Calculated properties

PET-OMat-S (machine-learned potential) run on Sr2N2H (C2/c) finished: min. optical phonon freq. at Γ (imag. as negative) = 94.20 cm-1
PBEsol run on orthorhombic Sr-Ca-Ni-Zn compound SrCaNi₂Zn (#44), at the lattice parameters of SrCaPd₂Zn (remark: without LO-TO splitting) finished: highest-frequency Γ mode without LO–TO splitting = 222 cm-1
PBEsol run on SrCu2 (I41/amd) finished: atomic volume = 21 Å³ per atom
HSE06 run on tetragonal YPd₂B₂C (#139) (remark: doubtful: it includes the strain energy of another functional's geometry) finished: formation energy = -0.6 eV/atom
r²SCAN-L run on monoclinic InSbTe₄ (#12) finished: density of states within about 0.2 eV of the Fermi energy = 0.583 states/eV per atom
r2SCAN run on D019 Ni₃Sn, [11̄00] axis strained uniaxially by -1.2% finished: unit-cell parameter c = 4.220 Å, density ρ = 9.814 g/cc, average nearest-neighbour interatomic distance = 2.522 Å, shortest Sn nearest-neighbour distance = 2.601 Å, largest Sn–ligand distance in the first coordination shell = 2.635 Å, average transverse strain = 0.358 %; vs observed: unstrained Ni3Sn (LT, P63/mmc): c = 4.249 Å (XRD)
PBEsol run on tetragonal Be₂SSe (#115), P = 1.5 GPa (remark: without LO-TO splitting) finished: highest-frequency Γ mode without LO–TO splitting = 644 cm-1
r²SCAN+D4 run on Cu6AuAl (P-6m2) (remark: doubtful) finished: density of states within about 0.2 eV of the Fermi energy = 0.235 states/eV per atom
MACE-MPA-0 (machine-learned potential) run on trigonal strontium zinc oxide SrZnO₂ (#152) finished: C44 = 31.12 GPa, VRH Poisson's ratio = 0.350, polycrystalline P-wave velocity = 5.114 km s⁻¹, transverse wave speed c_T in a polycrystalline solid = 2.456 km s⁻¹, Debye temperature (elastic) = 327.5 K
HSE06 run on Ta₂GaC MAX phase, -2.4% isotropic strain within the (0001) plane finished: calculated E_gap = 0.0 eV
LDA run on orthorhombic niobium tungsten silicide NbWSi (#69) finished: calculated E_gap = 0.0 eV
LMBJ run on trigonal magnesium zinc oxide Mg₃ZnO₄ (#156), [0001] axis strained uniaxially by -1% finished: calculated E_gap = 4.1 eV